Relaxed structures from a DFT study of Si on S's site in Zn4SeS3 (P-43m)

They can include metastable forms and reference structures, such as a clean host or a free molecule. Learned potentials proposed many of the starting structures, and made any amorphous part.

A periodic cell (S17Se6SiZn24, charge +1, net moment 1 μB), relaxed in DD-RSH-CAM:
48
Lattice="-5.4591 -5.4591 5.4591 -5.4591 5.4591 5.4591 -5.4591 0 -10.9182" pbc="T T T"
Zn -6.889 -1.376 -9.47
Zn -7.238 1.5 -6.946
Zn -9.567 -1.473 -6.786
Se -5.426 0.268 -5.761
S -8.026 -2.696 -5.527
S -8.339 2.766 -5.414
Se -10.962 -5.34 -5.33
Se -10.971 -0.243 -5.203
Zn -6.722 -1.267 -4.207
Zn -9.222 -4.079 -4.134
Zn -9.564 1.355 -4.005
S -2.741 -0.015 -2.752
S -8.051 0.051 -2.806
Si -10.779 -2.757 -2.714
S -10.911 2.749 -2.738
Zn -9.475 4.101 -1.479
Zn -9.195 -1.352 -1.375
Zn -4.037 -1.427 -1.411
Zn -12.237 1.353 -1.444
Zn -6.819 1.463 -1.409
Se -10.828 -0.076 -0.086
S -8.051 -2.758 0.022
Se -5.502 -0.043 -0.049
S -8.203 2.759 -0.036
Zn -12.248 -1.459 1.321
Zn -9.473 -4.05 1.351
Zn -9.489 1.386 1.363
Zn -4.2 1.365 1.395
Zn -6.861 4.026 1.416
Zn -6.825 -1.388 1.452
S -10.886 2.779 2.627
S -10.874 -2.745 2.676
S -13.491 -0.037 2.687
S -8.177 0.004 2.747
S -2.897 -0.049 2.728
S -5.486 -2.749 2.778
S -5.514 2.679 2.822
Zn -9.549 -1.386 4.019
Zn -12.212 1.413 4.016
Zn -6.905 -4.074 4.066
Zn -4.22 4.116 4.142
Zn -6.862 1.296 4.186
S -8.328 -2.8 5.431
Se -10.903 -0.021 5.478
S -8.174 2.723 5.497
Zn -9.557 1.429 6.87
Zn -7.258 -1.492 6.95
S -8.31 0.03 8.286

A periodic cell (S17Se6SiZn24, net moment 2 μB), relaxed in DD-RSH-CAM:
48
Lattice="-5.4591 -5.4591 5.4591 -5.4591 5.4591 5.4591 -5.4591 0 -10.9182" pbc="T T T"
Zn -6.864 -1.381 -9.504
Zn -7.065 1.418 -6.884
Zn -9.56 -1.434 -6.806
Se -5.46 0.081 -5.561
S -8.091 -2.713 -5.506
Se -10.912 -5.381 -5.37
Se -10.979 -0.071 -5.384
S -8.282 2.747 -5.424
Zn -6.788 -1.355 -4.114
Zn -9.307 -4.042 -4.045
Zn -9.559 1.367 -4.044
S -8.102 0.046 -2.776
Si -10.915 -2.738 -2.738
S -2.728 -0.012 -2.732
S -10.915 2.738 -2.737
Zn -9.298 -1.417 -1.429
Zn -4.058 -1.409 -1.407
Zn -12.271 1.369 -1.428
Zn -6.829 1.436 -1.401
Zn -9.51 4.078 -1.423
Se -10.856 -0.07 -0.082
S -8.101 -2.762 0.034
Se -5.472 -0.014 -0.02
S -8.194 2.737 -0.013
Zn -12.273 -1.437 1.34
Zn -9.502 -4.077 1.373
Zn -6.838 -1.384 1.429
Zn -9.522 1.378 1.36
Zn -4.108 1.387 1.399
Zn -6.86 4.049 1.401
S -10.891 -2.739 2.696
S -13.547 -0.058 2.727
S -2.828 -0.056 2.722
S -8.187 0.016 2.725
S -10.903 2.729 2.692
S -5.483 -2.737 2.756
S -5.475 2.728 2.759
Zn -9.539 -1.382 4.024
Zn -6.872 -4.076 4.079
Zn -12.267 1.385 4.052
Zn -6.854 1.377 4.093
Zn -4.127 4.104 4.101
S -8.275 -2.76 5.415
Se -10.905 -0.014 5.473
S -8.181 2.738 5.465
Zn -7.077 -1.42 6.884
Zn -9.548 1.437 6.852
S -8.272 0.049 8.223

A periodic cell (S17Se6SiZn24, charge -1, net moment 1 μB), relaxed in DD-RSH-CAM:
48
Lattice="-5.4591 -5.4591 5.4591 -5.4591 5.4591 5.4591 -5.4591 0 -10.9182" pbc="T T T"
Zn -6.85 -1.36 -9.504
S -8.203 0.003 -8.166
Zn -9.515 -1.392 -6.832
Zn -6.937 1.527 -6.804
S -8.073 -2.713 -5.559
Se -5.484 0.011 -5.478
S -8.297 2.748 -5.373
Zn -9.444 -3.944 -4.141
Zn -6.851 -1.388 -4.06
Zn -9.559 1.341 -4.018
S -5.468 2.718 -2.768
Si -10.901 -2.729 -2.737
S -5.458 -2.727 -2.716
S -8.178 -0.017 -2.7
S -2.729 -0.029 -2.735
S -10.914 2.741 -2.736
Zn -12.269 1.342 -1.452
Zn -6.871 -4.075 -1.409
Zn -4.064 -1.401 -1.387
Zn -6.861 1.406 -1.418
Zn -9.524 4.101 -1.423
Zn -9.441 -1.528 -1.321
Se -16.353 -0.002 -0.003
Se -10.874 -0.01 -0.004
Se -5.467 0.006 -0.003
S -8.19 2.748 -0.021
S -8.084 -2.77 0.11
Zn -9.522 -4.093 1.384
Zn -12.316 -1.391 1.367
Zn -9.53 1.424 1.383
Zn -4.049 1.38 1.397
Zn -6.851 4.057 1.38
Zn -6.817 -1.376 1.458
S -13.632 0.002 2.695
S -8.187 0.04 2.728
S -5.459 2.724 2.708
S -5.447 -2.739 2.76
Zn -9.56 -1.376 3.996
Zn -6.853 -4.094 4.065
Zn -6.841 1.416 4.078
S -8.291 -2.772 5.341
Se -10.911 0.008 5.452
Se -5.501 -0.025 5.468
S -8.184 2.745 5.471
Zn -6.946 -1.539 6.789
Zn -9.517 1.407 6.868
S -8.197 -0.014 8.151
Zn -9.524 -1.394 9.505

A periodic cell (S17Se6SiZn24, charge -2), relaxed in DD-RSH-CAM:
48
Lattice="-5.4591 -5.4591 5.4591 -5.4591 5.4591 5.4591 -5.4591 0 -10.9182" pbc="T T T"
Zn -6.844 -1.373 -9.522
Zn -6.824 1.395 -6.892
Zn -9.537 -1.427 -6.801
S -8.152 -2.769 -5.496
Se -5.485 -0.08 -5.399
S -8.223 2.693 -5.433
Zn -9.551 -4.062 -4.035
Zn -12.278 -1.424 -4.038
Zn -6.92 -1.433 -4.026
Zn -9.532 1.378 -4.048
Si -10.917 -2.746 -2.734
S -5.485 -2.727 -2.676
S -2.728 -0.015 -2.735
S -8.149 0.054 -2.698
S -10.916 2.736 -2.736
Zn -6.927 -4.072 -1.397
Zn -14.915 -1.431 -1.444
Zn -9.557 -1.425 -1.429
Zn -4.071 -1.387 -1.39
Zn -12.298 1.379 -1.42
Zn -6.83 1.435 -1.409
Zn -9.53 4.085 -1.406
Se -5.455 0.016 0.008
Se -10.89 0.053 0.039
S -8.182 2.743 0.003
S -8.147 -2.713 0.06
Zn -12.298 -1.427 1.335
Zn -9.518 -4.087 1.354
Zn -6.847 -1.383 1.429
Zn -9.543 1.449 1.419
Zn -3.99 1.387 1.387
Zn -6.843 4.072 1.382
S -10.888 -2.733 2.694
S -13.596 -0.077 2.709
S -2.78 -0.078 2.74
S -8.188 0.043 2.725
S -5.43 2.73 2.667
S -5.485 -2.733 2.756
Zn -9.529 -1.383 4.023
Zn -6.834 1.449 4.031
Zn -6.857 -4.087 4.096
S -8.227 -2.714 5.389
Se -10.921 0.018 5.441
Se -5.486 0.055 5.411
S -8.193 2.742 5.449
Se -5.429 5.382 5.391
Zn -9.545 1.434 6.861
S -8.222 0.056 8.149

A periodic cell (S17Se6SiZn24, charge -1, net moment 1 μB), relaxed in DD-RSH-CAM:
48
Lattice="-5.4591 -5.4591 5.4591 -5.4591 5.4591 5.4591 -5.4591 0 -10.9182" pbc="T T T"
Zn -6.848 -1.367 -9.502
Zn -6.956 1.528 -6.875
Zn -9.51 -1.404 -6.819
S -8.079 -2.732 -5.549
Se -5.488 0.041 -5.506
S -8.278 2.734 -5.403
Zn -9.461 -3.997 -4.156
Zn -6.857 -1.374 -4.079
Zn -9.543 1.341 -4.025
Si -10.824 -2.734 -2.739
S -5.469 -2.707 -2.722
S -8.16 0.001 -2.701
S -2.737 -0.034 -2.744
S -10.907 2.732 -2.744
Zn -6.881 -4.06 -1.416
Zn -4.062 -1.406 -1.387
Zn -12.262 1.345 -1.45
Zn -6.856 1.425 -1.416
Zn -9.525 4.106 -1.433
Zn -9.459 -1.475 -1.317
Se -10.873 0.017 0.024
Se -5.481 -0.008 -0.01
S -8.197 2.758 -0.021
S -8.099 -2.751 0.095
Zn -9.519 -4.085 1.373
Zn -12.31 -1.401 1.361
Zn -9.52 1.443 1.405
Zn -4.062 1.372 1.381
Zn -6.847 4.049 1.388
Zn -6.823 -1.386 1.46
S -10.916 -2.737 2.689
S -13.617 -0.008 2.691
S -8.183 0.035 2.735
S -2.764 -0.005 2.737
S -5.457 2.705 2.713
S -5.444 -2.737 2.767
Zn -9.55 -1.381 4.004
Zn -4.067 4.052 4.039
Zn -6.863 -4.092 4.053
Zn -6.835 1.396 4.095
S -8.273 -2.769 5.364
Se -10.915 0.003 5.448
Se -5.453 5.439 5.428
Se -5.501 -0.055 5.5
S -8.18 2.739 5.475
Zn -6.964 -1.554 6.853
Zn -9.524 1.408 6.865
S -8.206 -0.009 8.162

A periodic cell (S17Se6SiZn24, charge +1, net moment 3 μB), relaxed in DD-RSH-CAM:
48
Lattice="-5.4591 -5.4591 5.4591 -5.4591 5.4591 5.4591 -5.4591 0 -10.9182" pbc="T T T"
Zn -7.017 1.26 -6.729
S -8.152 -2.704 -5.481
Se -10.898 0.001 -5.463
Se -5.417 0.005 -5.474
S -8.221 2.753 -5.448
Zn -9.354 -4.201 -4.201
Zn -6.815 -1.4 -4.064
Zn -9.535 1.406 -4.043
S -8.147 0.022 -2.766
Si -10.916 -2.727 -2.736
S -2.728 -0.011 -2.734
S -10.917 2.74 -2.734
Zn -6.813 -4.061 -1.404
Zn -4.055 -1.4 -1.4
Zn -12.299 1.405 -1.425
Zn -6.832 1.414 -1.39
Zn -9.501 4.042 -1.409
Zn -9.346 -1.264 -1.271
S -8.147 -2.754 0.012
Se -10.936 0.002 -0.006
Se -5.462 -0.012 -0.011
Se -0.04 0.005 0.006
S -8.183 2.723 -0.008
Zn -9.498 -4.059 1.41
Zn -12.292 -1.426 1.398
Zn -6.842 -1.384 1.413
Zn -9.501 1.399 1.394
Zn -4.102 1.397 1.395
Zn -6.862 4.059 1.392
S -10.905 -2.739 2.719
S -5.472 -2.738 2.731
S -13.606 -0.021 2.743
S -8.188 -0.002 2.727
S -2.766 -0.021 2.706
S -10.898 2.726 2.717
S -5.475 2.726 2.733
Zn -6.877 -4.06 4.041
Zn -9.536 -1.385 4.04
Zn -4.083 -1.426 4.051
Zn -6.875 1.401 4.058
Zn -4.1 4.059 4.056
S -8.227 -2.754 5.438
Se -10.914 -0.011 5.461
S -8.194 2.723 5.459
Zn -7.03 -1.264 6.721
Zn -9.545 1.413 6.842
Zn -6.873 4.041 6.859
S -8.228 0.022 8.215

A periodic cell (S17Se6SiZn24, charge +2), relaxed in r2SCAN with forces of up to 0.19 eV/Å left:
48
Lattice="-5.4591 -5.4591 5.4591 -5.4591 5.4591 5.4591 -5.4591 0 -10.9182" pbc="T T T"
Zn -7.139 1.31 -7.256
S -8.019 -2.62 -5.585
S -8.222 2.612 -5.606
Se -10.901 -0.025 -5.457
Se -5.392 0.214 -5.41
Zn -9.128 -4.284 -4.617
Zn -9.506 1.373 -4.055
Zn -6.885 -1.324 -3.987
S -5.463 -2.671 -2.754
S -10.86 2.782 -2.782
S -8.251 -0.023 -2.685
S -2.702 -0.037 -2.664
S -5.492 2.725 -2.713
S -8.658 -4.914 -2.482
Si -10.391 -3.574 -1.897
Zn -12.21 1.402 -1.524
Zn -4.061 -1.406 -1.37
Zn -6.933 1.406 -1.397
Zn -6.826 -3.848 -1.277
Zn -9.418 -1.519 -1.261
Zn -9.614 4.059 -1.309
Se -10.895 0.022 -0.021
Se -5.498 0.018 -0.05
S -8.224 2.769 -0.012
S -8.033 -2.631 0.266
Zn -11.982 -1.83 0.955
Zn -4.151 1.425 1.321
Zn -9.513 1.427 1.423
Zn -6.879 4.09 1.385
Zn -9.364 -4.003 1.559
Zn -6.749 -1.265 1.551
S -2.927 -0.142 2.567
S -5.49 2.727 2.691
S -5.458 -2.756 2.765
S -8.198 0.059 2.761
Zn -6.862 -4.049 4.043
Zn -9.566 -1.335 4.008
Zn -4.099 4.028 3.984
Zn -4.108 -1.459 4.055
Zn -6.853 1.421 4.063
S -8.256 -2.743 5.395
Se -10.959 0.024 5.43
Se -5.463 5.432 5.414
S -8.187 2.713 5.453
Zn -7.214 -1.126 6.546
Zn -9.564 1.432 6.832
Zn -6.873 4.03 6.832
S -8.216 0.031 8.194

A periodic cell (S17Se6SiZn24, charge +3, atomic moments summing to 0.5 μB), relaxed in r2SCAN:
48
Lattice="-5.4591 -5.4591 5.4591 -5.4591 5.4591 5.4591 -5.4591 0 -10.9182" pbc="T T T"
Se -5.549 0.001 -10.761
Zn -6.994 1.247 -6.903
Zn -9.454 3.992 -6.88
S -8.081 -2.658 -5.482
Se -5.445 0.078 -5.519
S -8.154 2.711 -5.507
Se -10.905 0.059 -5.448
Zn -9.134 -4.142 -4.209
Zn -6.765 -1.333 -4.058
Zn -9.501 1.452 -4.051
Si -11.59 -3.601 -3.747
S -8.116 0.074 -2.781
S -5.436 -2.689 -2.734
S -2.771 0.011 -2.736
S -10.876 2.767 -2.734
S -13.763 0.164 -2.596
Zn -6.791 -4.019 -1.412
Zn -4.076 -1.37 -1.38
Zn -12.209 1.47 -1.403
Zn -6.837 1.48 -1.382
Zn -9.519 4.107 -1.395
Zn -9.137 -1.054 -1.13
S -8.129 -2.727 -0.006
Se -10.917 -0.001 -0.015
Se -5.452 0.056 -0.002
S -8.195 2.774 -0.023
Zn -9.5 -4.029 1.36
Zn -12.304 -1.439 1.367
Zn -6.829 -1.366 1.387
Zn -9.512 1.472 1.375
Zn -6.911 4.077 1.388
Zn -4.187 1.32 1.575
S -10.894 -2.727 2.694
S -13.573 -0.012 2.743
S -8.144 0.066 2.685
S -5.54 -2.727 2.761
S -2.904 -0.174 2.803
S -5.499 2.807 2.773
Zn -9.799 -1.049 3.714
Zn -6.855 -4.136 3.964
Zn -6.877 1.457 4.07
Zn -4.177 -1.528 4.163
Se -10.908 0.004 5.503
S -8.228 2.732 5.461
S -7.84 -2.926 5.913
Zn -7.226 -0.831 6.658
Zn -9.594 1.499 6.861
Zn -6.982 3.935 6.965

A periodic cell (S17Se6SiZn24, charge +3, atomic moments summing to 0.5 μB), relaxed in r2SCAN:
48
Lattice="-5.4591 -5.4591 5.4591 -5.4591 5.4591 5.4591 -5.4591 0 -10.9182" pbc="T T T"
Zn -7.233 1.195 -6.828
S -8.05 -2.634 -5.592
Se -5.388 0.182 -5.46
S -8.277 2.718 -5.504
Zn -9.154 -4.301 -4.595
Zn -9.548 1.364 -4.031
Zn -6.945 -1.462 -3.935
S -5.419 -2.681 -2.764
S -10.883 2.773 -2.779
S -8.235 -0.04 -2.713
S -2.698 -0.024 -2.699
S -5.483 2.709 -2.699
Si -10.229 -3.749 -1.855
Zn -12.238 1.397 -1.532
Zn -4.029 -1.382 -1.37
Zn -6.899 1.37 -1.378
Zn -6.734 -3.867 -1.272
Zn -9.578 3.966 -1.335
Zn -9.395 -1.446 -1.246
Se -10.916 0.014 -0.04
Se -5.466 0.011 -0.035
S -8.197 2.736 -0.01
S -8.044 -2.652 0.195
Zn -12.018 -1.756 1.057
Zn -4.14 1.449 1.341
Zn -9.498 1.398 1.405
Zn -6.872 4.084 1.378
Zn -6.759 -1.259 1.529
Zn -9.369 -3.977 1.562
S -2.839 -0.061 2.609
S -5.459 -2.743 2.74
S -5.501 2.728 2.693
S -8.2 0.048 2.757
S -13.983 0.438 2.958
Zn -6.858 -4.032 4.033
Zn -9.551 -1.352 4.013
Zn -4.108 -1.42 4.009
Zn -4.143 4.065 3.959
Zn -6.875 1.445 4.057
S -8.242 -2.741 5.4
Se -10.933 0.003 5.436
Se -5.439 0.004 5.44
Se -5.492 5.446 5.429
S -8.195 2.726 5.465
Zn -7.232 -1.076 6.505
Zn -9.566 1.435 6.83
Zn -6.882 4.033 6.838
S -8.23 0.033 8.19

A periodic cell (S17Se6SiZn24, charge -1, atomic moments summing to 0.5 μB), relaxed in r2SCAN:
48
Lattice="-5.4591 -5.4591 5.4591 -5.4591 5.4591 5.4591 -5.4591 0 -10.9182" pbc="T T T"
Zn -6.916 1.345 -7.008
Zn -9.561 -1.455 -6.797
Zn -9.518 4.046 -6.849
Se -5.474 -0.008 -5.487
S -8.195 2.687 -5.485
Se -10.905 5.437 -5.451
S -8.177 -2.761 -5.435
Zn -6.857 -1.399 -4.071
Zn -9.524 1.398 -4.07
Zn -9.47 -4.129 -3.929
Zn -12.368 -1.355 -3.921
S -8.097 0.095 -2.755
Si -10.9 -2.74 -2.735
S -5.467 -2.727 -2.721
S -2.728 0.001 -2.735
S -10.916 2.724 -2.732
Zn -9.476 -1.338 -1.541
Zn -6.87 -4.07 -1.4
Zn -4.061 -1.386 -1.413
Zn -12.308 1.413 -1.384
Zn -6.806 1.453 -1.395
Zn -9.519 4.053 -1.4
S -8.178 -2.709 -0.021
Se -10.882 0.013 -0.011
Se -5.461 -0.005 0.003
S -8.18 2.731 0.013
Zn -9.503 -4.073 1.343
Zn -12.274 -1.455 1.329
Zn -6.877 -1.405 1.401
Zn -9.534 1.41 1.404
Zn -4.046 1.391 1.394
Zn -6.857 4.066 1.405
S -10.862 -2.73 2.697
S -13.552 -0.11 2.736
S -2.824 -0.109 2.714
S -8.184 0.022 2.726
S -5.451 2.73 2.715
S -5.514 -2.73 2.754
Zn -9.499 -1.397 4.046
Zn -6.869 -4.071 4.108
Zn -6.843 1.408 4.058
S -8.202 2.729 5.442
S -8.2 -2.707 5.468
Se -10.908 -0.006 5.458
Se -5.496 -0.001 5.473
Zn -9.561 1.445 6.864
Zn -6.855 4.049 6.853
S -8.268 0.086 8.22
